Computed values

Within DFT-PBEsol, Cr7Ga3 intermetallic (space group C2/m, monoclinic) (remark: doubtful) is found to have a total magnetic moment per atom of 0.25 Bohr magnetons per atom.